compound & space group & case & method & remark & result \\
\hline
amorphous In-Ga oxide (In:Ga = 1:2) & - & O atom (bonded to 2 In and 1 Ga; 2.71 Å from the defect) at interstitial H (charge -1; as H on metal; nearest metals In at 1.8 Å, In at 2.0 Å, Ga at 2.8 Å, In at 3.0 Å and In at 3.6 Å) & LAK on r²SCAN geometries & such values missed their lab check; a learned potential made the glass; usually not the lowest form at this charge; includes a lasting rearrangement of the glass & ¹⁷O quadrupolar coupling constant C_Q 3.88 MHz \\
a vacancy of Pd in free-standing monolayer PdS2 (pentagonal) & - & - & r²SCAN+rVV10 + spin-orbit coupling & such values missed their lab check & donor level (0/+) above Ev -0.31 eV; donor ionization energy (0/+) 1.73 eV; CTL (+1/0) w.r.t. vacuum -6.06 eV; acceptor ionization energy (-/0) 0.81 eV; acceptor level (-/0) below Ec 0.61 eV; CTL (0/-1) w.r.t. vacuum -4.94 eV \\
bare TiN(100) slab & - & RuO4 adsorbed on a full inhibitor layer of thiophene (bound by thiophene → C4H3S* + ½ H2; 3.9 per nm²), 10 Pa gas pressure, 1.78 nm² cell & transition-state theory on r²SCAN+rVV10 & not checked against measurements; its electronic state is in doubt; with estimated vibrations & log10(θ) at adsorption-desorption equilibrium for the intact molecule, 250 °C, reactions ignored 0.0 \\
the gas-phase dissociative ionization e⁻ + RhCl(PF3) → Rh(PF3)⁺ + Cl + 2 e⁻ & - & - & CCSD(T)//ωB97X-D3(BJ) & not checked against measurements; a ground state's spin is unsure & 0 K thermochemical threshold energy 10.98 eV \\
H-terminated Si(111) (one H per surface Si atom) & - & etch step (*Si)GeH2F + HF(g) + H2O(g) → *SiH + GeH2F2(g) + H2O(g) (HF breaking the last Ge-Si back bond, with H2O as the proton's relay), 1.15 nm² supercell & HSE06-D3(BJ)//r²SCAN+rVV10 with a CCSD(T) cluster correction & not checked against measurements & total binding energy of the two coadsorbed reactants relative to the free molecules and surface (negative if bound) -0.82 eV; ΣE(isolated products) − ΣE(isolated reactants) -0.13 eV; reaction energy before product desorption (relative to isolated reactants) -0.56 eV; ΔE_des for removal of both gas-phase products 0.43 eV \\
hexagonal 2H-MoSe2 (P63/mmc) with Se sites 2.08% occupied by Cl (6.7×10²⁰ dopants/cm³) & - & bulk layered compound, periodic impurities in the neutral charge state, lattice vectors from r2SCAN+rVV10 before doping, SOC off & HSE06 on r²SCAN+rVV10 geometries & not checked against measurements; its carriers are neither clearly free nor bound; the conduction band edge is ill-defined & conduction band edge shift ΔEc on doping (lowest split level) -0.129 eV; spectral weight of the lowest level of the split conduction band edge 39 %; ΔE of the second-lowest split CBM level (doped minus undoped) 0.004 eV; spectral weight of the second-lowest level of the split conduction band edge 59 % \\
P63mc phase of ZnO incorporating 1.2×10²¹ F atoms per cm³ in place of 2.78% of its O atoms & - & non-SOC calculation, ordered array of neutral impurities, host at its undoped r2SCAN lattice constants & DFT-r2SCAN & not checked against measurements & electron Fermi energy (EF − Ec) with the donors replaced by host atoms and their electrons compensated by jellium 1.222 eV \\
4H-SiC & P63mc & F on C's site, 4H polytype, charge -1, Cs symmetry, atom: the defect's F, with 1 Si as neighbours & PBEsol at r²SCAN's lattice & - & Einstein frequency along the stiffest axis (all other atoms fixed) 541 cm⁻¹ \\
rhombohedral Ni3S2 & R32 & r2SCAN-relaxed structure & HSE06 + Boltzmann transport with a constant mean free path & not checked against measurements & orbital MR (B ⊥ I, Bλ = 100 T nm, three-axis average) 0.32 %; orbital MR (B ⊥ I, Bλ = 1000 T nm, three-axis average) 15 %; longitudinal orbital magnetoresistance Δρ/ρ at Bℓ = 100 T nm, averaged over three axes 0.12 %; longitudinal orbital magnetoresistance Δρ/ρ at Bℓ = 1000 T nm, averaged over three axes 6.5 % \\
monoclinic HfO2 & P21/c & Si-for-Hf substitution paired with the O self-interstitial, most favourable atomic arrangement for each defect charge & DFT-HSE06 & not checked against measurements & relaxation volume in charge state -2 with the Fermi level at the valence band maximum -2.3 Å³; charge-state -2 relaxation volume, Fermi level pinned to the conduction band edge -2.4 Å³; strain derivative of the defect formation energy, dE_f/dε, for biaxial tension in the (001) plane, q = -2, EF at the VBM 16 meV/%; slope of defect formation energy vs. tensile strain, uniaxial stress along [100], charge -2, Fermi level at the valence band edge -23 meV/% \\
oxidative addition step Ir(acac)(CO)2 (g) + HCl (g) → IrH(acac)Cl(CO)2 (g) & - & acac: acetylacetonate & ωB97M-V//ωB97X-D3(BJ) & - & Eckart tunneling coefficient of the highest-lying transition state at 100 °C 1.4; Eckart tunneling coefficient of the highest-lying transition state at 200 °C 1.2; Eckart tunneling coefficient of the highest-lying transition state at 300 °C 1.1; Eckart tunneling coefficient of the highest-lying transition state at 400 °C 1.1 \\
Co native oxide surface model: wurtzite CoO(0001), 5.7 OH/nm², all bridging & - & reaction OH* + AcOH → OAc* + H2O (AcOH = acetic acid), 10 Pa gas pressure, 1.40 nm² cell & transition-state theory on rev-vdW-DF2//r²SCAN+rVV10 & this method missed its lab check on sticking probabilities; an upper limit; no saddle was found; this method nearly closes the oxide's gap; with estimated vibrations & log10 of the reactive sticking coefficient at 250 °C 0.0 \\